With LAK on r²SCAN geometries, we obtain for a Ga atom (bonded to 4 O; 3.44 Å from the defect) at an O vacancy holding one H (charge +1; as H on metal; the missing O was bonded to 3 In and 1 Zn; nearest metals Zn at 1.9 Å, In at 2.0 Å, In at 2.4 Å, In at 2.4 Å and Ga at 3.5 Å) in InGaZnO4 (amorphous) (remark: such values missed their lab check; a learned potential made the glass) a ⁷¹Ga quadrupolar coupling constant C_Q of 11.9 MHz.